First-principles data

* a single Pt adatom at an A step (with a square microfacet) of Ag(111): transition-state theory on r²SCAN+rVV10 (remark: this method missed its lab check on barriers; the adatom is metastable, as it's lower once it enters or rearranges the surface) periphery-diffusion hopping rate per path along the foot of the step at 25 °C 380 s⁻¹, periphery-diffusion hopping rate per path along the foot of the step at 100 °C 36000 s⁻¹, periphery-diffusion hopping rate per path along the foot of the step at 250 °C 6.4e+06 s⁻¹, periphery-diffusion hopping rate per path along the foot of the step at 400 °C 1.1e+08 s⁻¹